Simulation summary

| crystal | symmetry | functional | result |
|---|---|---|---|
| TiSnO2 | P21 | r²SCAN+U+rVV10 | calculated density 4.97 g/cc; signed distance to the hull of all other phases (positive above) 69 meV per atom |
| Ga2TaO3 | P1 | r2SCAN | calculated density 7.35 g/cc; signed distance to the hull of all other phases (positive above) 55 meV per atom; cohesive energy 5.74 eV atom⁻¹; density of states at the Fermi energy 0.09 per eV per atom |
| Tl2W2O7 | P-1 | r2SCAN | calculated density 7.99 g/cc; signed distance to the hull of all other phases (positive above) 29 meV per atom; cohesive energy 5.59 eV atom⁻¹ |
| ordered InAs0.2P0.8 | P4/mmm | r²SCAN+rVV10 | calculated density 5.76 g/cc; signed distance to the hull of all other phases (positive above) 265 meV per atom; cohesive energy 3.14 eV atom⁻¹; density of states at the Fermi energy 0.26 per eV per atom |
| Mn3Co6Ge2P | Cmcm | r2SCAN | calculated density 8.38 g/cc; signed distance to the hull of all other phases (positive above) 82 meV per atom; cohesive energy 4.36 eV atom⁻¹; density of states at the Fermi energy 0.26 per eV per atom |
| WMo2N6 | Pm | r2SCAN | calculated density 7.33 g/cc; signed distance to the hull of all other phases (positive above) 67 meV per atom; cohesive energy 5.71 eV atom⁻¹; density of states at the Fermi energy 0.05 per eV per atom |
| InAlSn | Imm2 | r2SCAN | calculated density 6.05 g/cc; signed distance to the hull of all other phases (positive above) 218 meV per atom; cohesive energy 2.87 eV atom⁻¹; density of states at the Fermi energy 0.43 per eV per atom |
| As2TeSeS | P21/c | r²SCAN+rVV10 | calculated density 4.77 g/cc; signed distance to the hull of all other phases (positive above) 11 meV per atom; cohesive energy 2.97 eV atom⁻¹ |
| HfNb3BiS | P4mm | r2SCAN | calculated density 9.60 g/cc; signed distance to the hull of all other phases (positive above) 26 meV per atom; cohesive energy 5.72 eV atom⁻¹; density of states at the Fermi energy 0.41 per eV per atom |
| HoMnPS | P3m1 | r²SCAN+rVV10 | calculated density 5.45 g/cc; signed distance to the hull of all other phases (positive above) 67 meV per atom |
| TaB6 | P-3m1 | r2SCAN | calculated density 7.03 g/cc; signed distance to the hull of all other phases (positive above) 162 meV per atom; cohesive energy 6.63 eV atom⁻¹; density of states at the Fermi energy 0.17 per eV per atom |
| SrZn2MoN4 | I-42m | r2SCAN | calculated density 5.72 g/cc; signed distance to the hull of all other phases (positive above) 41 meV per atom; cohesive energy 4.26 eV atom⁻¹ |